DFT results

ordered BaMo0.5W0.5O4 (space group I-4), 1/1 superlattice by PET-OMat-S (machine-learned potential) -> cell volume per atom 17.6 Å³ per atom